Calculated properties

SiO2(101) (α-cristobalite, single SiOH: 4.9 nm⁻²), surface O atom (bonded to Si, and to Hf of the adsorbate; 0.3 Å below the adsorbate-free surface's top heavy atom) beside the adsorbed product of the step O-Hf(NEtMe)3* + NH3 → O-Hf(NH2)(NEtMe)2* + HNEtMe (earlier: Hf(NEtMe)4 binds at O-H and loses NEtMe as HNEtMe), surface coverage 0.61 nm⁻² | r2SCAN ΔSCF on r2SCAN+rVV10 geometries (remark: its lab check passed, but had no case like this; the product may have lower forms) | BE(O 1s) relative to E_vac of the surface prior to adsorption (single-line experimental calibration) 536.37 eV | EB(O 1s) − EB(substrate O 1s) -1.60 eV | initial-state component of the O 1s binding energy shift with respect to the substrate line -0.95 eV | final-state contribution to the O 1s core-level shift relative to the substrate peak -0.65 eV
monoclinic InGaZnO4 (#10), selenium substituting for oxygen (Se_O), row arrangement of Ga and Zn, net charge 0, at the O position 1.94 Å from 1 Ga and 2.21 to 2.23 Å from 3 In | DFT-r2SCAN | Bader charge on a single Ga atom at 2.3 Å from the defect centre 1.80 e | mean Bader charge per atom for 3 In atoms lying 2.5 Å from the defect center 1.83 e | mean Bader charge per atom for 3 O atoms lying 3.0 Å from the defect center -1.30 e | mean Bader charge per atom for 2 O atoms lying 3.1 Å from the defect center -1.28 e | Bader charge on a single O atom at 3.2 Å from the defect centre -1.30 e | mean Bader charge per atom for 5 O atoms lying 3.3 Å from the defect center -1.29 e
amorphous In-Zn oxide (In:Zn = 1:2), H atom (neighbours Zn at 1.66 Å (which has 4 O), Zn at 1.78 Å (3 O); nearest O at 2.28 and 2.42 Å) at interstitial H (charge 0; as H on metal; nearest metals Zn at 1.7 Å, Zn at 1.8 Å, In at 2.8 Å, Zn at 2.9 Å and Zn at 3.3 Å) | LAK on r2SCAN geometries (remark: a learned potential made the glass; the structure isn't a minimum in HSE06; this form is never the stable one in HSE06) | ¹H isotropic hyperfine coupling constant 505 MHz | smallest-magnitude eigenvalue of the ¹H hyperfine matrix 504 MHz | ¹H A-tensor principal value (middle by absolute value) 505 MHz | strongest principal hyperfine coupling to the hydrogen-1 nucleus 507 MHz
Ni_4/(2×2)-O/Ru(0001) (θ_O = 0.25 ML, O at hcp sites), putative global minimum, unreacted with the surface | RPBE (remark: the same calculation in r2SCAN+rVV10 missed its lab check; rests on an intact structure that is metastable against reacting with the surface) | −E_form per atom of the adsorbed cluster, relative to isolated adatoms (positive = stable) 0.40 eV | energy cost of splitting off one atom as an isolated adatom 0.56 eV | energy per atom relative to the bulk metal 0.71 eV | E_bind per atom, free-atom reference (positive = stable) 3.43 eV | fragmentation energy into adsorbed clusters of 2 and 2 atoms 1.30 eV
*Al(CH3)3 + *NiCl2 → *Al(CH3)3Cl + *NiCl on the mixed Al/Ni-terminated NiAl(110) surface | rev-vdW-DF2 (remark: this method missed its lab check; close to its periodic image, so may depend on the cell's size; a lower path, on which other bonds change too, may exist; only an estimate, as no saddle converged; further bonds break past the saddle) | transition-state energy relative to the separately adsorbed reactants 0.79 eV
gaseous CoOI2, name: diiodooxocobalt | binary-encounter-Bethe (BEB) theory on Hartree-Fock orbitals with an ωB97M-V threshold (remark: not checked against measurements; its ionization threshold is unsure; Hartree-Fock's electronic state may differ from DFT's; a ground state's spin is unsure) | peak value of the total electron ionisation cross-section Q_ion 13.4 Å² | E(σ_max) for electron-impact ionization 66 eV
non-crystalline Ga-Zn oxide of metal composition Ga:Zn = 1:2, Ga atom (neighbours O at 1.82, 1.83 and 1.87 Å; nearest metal Zn at 2.84 Å; 1.81 Å from the defect) with the most spin in its sphere at an O vacancy (charge +1; the missing O was bonded to 2 Ga and 2 Zn; nearest metals Zn at 1.7 Å, Ga at 1.8 Å, Ga at 2.2 Å, Zn at 2.9 Å and Ga at 3.6 Å) | HSE06 on r2SCAN geometries (remark: a learned potential made the glass; this form is never the stable one in HSE06) | s-channel spin population in the atom's projector augmented-wave sphere 0.059 electrons | p-projected spin density integrated over the atomic PAW sphere 0.085 electrons | nd↑ − nd↓ in the atom's PAW sphere 0.018 electrons
a-Al2O3 slab with 7.2 surface OH per nm², reaction CH3S* + H2 → MeSH + H* at a full inhibitor layer of methanethiol (bound by MeSH + OH* → CH3S* + H2O; 4.5 per nm²), 1.11 nm² slab cell, gas phase at 10 Pa | transition-state theory on ωB97M-V//r2SCAN+rVV10 (remark: r2SCAN+rVV10 missed its lab check on layers' densities and losses; one patch of a glass that a learned potential made; the slab has a lower form) | log10(r_net / s⁻¹) per site at 150 °C, competing reactions neglected -17.9 | log10(r_net / s⁻¹) per site at 250 °C, competing reactions neglected -14.0 | log10(r_net / s⁻¹) per site at 350 °C, competing reactions neglected -11.4 | log10(r_net / s⁻¹) per site at 450 °C, competing reactions neglected -9.4
amorphous In-Ga-Zn oxide (In:Ga:Zn = 1:3:6), O atom (bonded to 1 In and 2 Zn; 2.82 Å from the defect) at interstitial H (charge -1; as H on metal; nearest metals Zn at 1.6 Å, Zn at 1.7 Å, Ga at 2.3 Å, Zn at 2.8 Å and In at 3.1 Å) | HSE06 on r2SCAN geometries (remark: such values missed their lab check; a learned potential made the glass; usually not the lowest form at this charge) | ¹⁷O quadrupolar coupling constant C_Q 4.13 MHz
Al/TiN(111) (single adatom, 1 ML NH adsorbed at next-layer N sites), unreacted with the surface | RPBE (remark: the same calculation in r2SCAN+rVV10 missed its lab check; an idealized termination) | E_bind vs. free atom (> 0 if bound) 2.83 eV
six-coordinated surface site of ScF3(100), reaction Sc(acac)* + 2 F* → Sc vacancy + ScF2(acac)(g) at a top Sc atom (originally bonded to 6 F), surface area of 1.62 nm² per cell | r2SCAN+rVV10 (remark: not checked against measurements; includes a rearrangement of the surface; the vacancy's form may be peculiar to r2SCAN+rVV10) | etch product desorption energy 4.54 eV
β-Si3N4 (P63/m), interstitial Si, charge -3, spin 1/2, about C3h symmetry, nucleus: N with 3 Si at 1.70 to 1.81 Å, 3.01 Å from the atom with the most spin, mean of 6 alike | DFT-HSE06 | smallest-magnitude principal value of the ¹⁴N hyperfine tensor 2.40 MHz | ¹⁴N principal hyperfine coupling constant (middle by magnitude) 2.57 MHz | largest-magnitude principal value of the ¹⁴N hyperfine tensor 7.31 MHz | core-polarization correction to the ¹⁴N Fermi-contact hyperfine coupling -1.38 MHz
gaseous MnBr2, name: manganese dibromide | ωB97M-V without VV10//ωB97X-D3(BJ) | net dipole moment 0.00 D
gas-phase reaction Bi(NMe2) → Bi + NMe2 | PBE0-D3(BJ) (remark: not checked against measurements; a ground state's spin is unsure) | DH_298 (bond dissociation enthalpy) 141.7 kJ mol⁻¹ | ΔS(298 K, 1 bar) for the reaction 120 J/(mol K)
Mo(110) with one Mo atom 2.1 Å below the surface replaced by C, C displaced from the lattice site after relaxation | rev-vdW-DF2 (remark: a host atom moved far off its site) | C height above the topmost atoms of the clean surface -2.98 Å | shift of C from its lattice site 1.16 Å | minimum C–Mo interatomic distance 2.11 Å | atoms-in-molecules (AIM) charge of carbon -1.31 e | maximum host-atom displacement Δr_max 1.47 Å
amorphous phase of In-Ga-Zn-O with 1:1:2 cation stoichiometry, In atom (bonded to 6 O; 4.00 Å from the defect) at an O vacancy holding two H (charge +2; as one H on metal and a hydroxyl; the missing O was bonded to 3 In and 1 Zn; nearest metals Zn at 1.9 Å, In at 2.0 Å, In at 2.3 Å, In at 2.9 Å and Zn at 3.7 Å) | DFT-r2SCAN (remark: not checked against measurements; a learned potential made the glass; without the cell's charged background, about 0.2 eV higher per unit of positive charge; with the core hole its sign may differ) | initial-state ΔBE(In 1s) vs. the In mean in the defect-free film 0.01 eV | initial-state In 1s core-level binding energy shift relative to the same atom in the defect-free structure 0.29 eV
c-In2O3, antimony substituting for indium (Sb_In), S6 site of the In sublattice, net charge +2 | DFT-HSE06 | smallest eigenvalue of the on-site force-constant matrix of Sb 28.2 eV/Å² | on-site IFC of Sb (intermediate axis) 38.5 eV/Å² | on-site IFC of Sb (stiffest axis) 38.5 eV/Å²
gas-phase dissociative ionization e⁻ + BF3(NCMe) → BF2(NCMe)⁺ + F + 2 e⁻, NCMe: acetonitrile | ωB97M-V//ωB97X-D3(BJ) (remark: not checked against measurements) | minimum energy thermochemically required for the reaction at 0 K 12.25 eV
the gas-phase ion-pair formation e⁻ + MoH2Cl4 → MoHCl4⁺ (rearranged) + H⁻ + e⁻ | ωB97M-V//ωB97X-D3(BJ) (remark: not checked against measurements; unsure, as CCSD(T) disagrees; the neutral has a lower form) | minimum energy thermochemically required for the reaction at 0 K 8.72 eV
a single Ru adatom at a close-packed step of Cu(100) | transition-state theory on RPBE with r2SCAN+rVV10's prefactor (remark: the same calculation in r2SCAN+rVV10 missed its lab check on barriers; the adatom is metastable, as it's lower once it enters or rearranges the surface) | adatom jump rate per path on the terrace at 25 °C 0.23 s⁻¹ | adatom jump rate per path on the terrace at 100 °C 110 s⁻¹ | adatom jump rate per path on the terrace at 250 °C 110000 s⁻¹ | adatom jump rate per path on the terrace at 400 °C 5.3e+06 s⁻¹
unsupported 8-cation-layer (001) slab cleaved from ferroelectric o-HfO2 (Pca21), polar c axis, F⁻ adsorption on the positive face and F-for-O substitution on the negative face, 1 of each per 26 Å² surface cell | r2SCAN+rVV10 (remark: not checked against measurements; rough, as the bare film leaves this phase) | formation energy per surface charge pair from the bare film and HF, with H2O as byproduct (negative values are favorable) -1.533 eV
gas-phase oxidative addition Rh(C2H4)Cp + H2 → RhH2(C2H4)Cp | ωB97X-D3(BJ) | singlet TS entropy with respect to the isolated reactants (step 2 of 2, 298 K, 1 bar) -126.1 J/(mol K) | zero-point energy contribution to the transition-state enthalpy relative to the separated reactants (singlet pathway, step 2 of 2) 18.4 kJ mol⁻¹
Si-terminated bare CoSi2(111) surface (outermost trilayer Si-Co-Si), intact adsorbed CF, surface coverage 0.91 nm⁻² | r2SCAN on r2SCAN+rVV10 geometries (remark: at best metastable, as a reacted form is lower; a bond of the surface opens) | work function with the adsorbate present 5.42 eV
zinc-blende BAs, nickel substituting for boron (Ni_B), chemical potentials referenced to the elemental phases | rev-vdW-DF2 with HSE06 band edges (remark: not checked against measurements) | formation energy with the Fermi level at midgap 1.98 eV | defect charge state q (EF at midgap) 0.00 e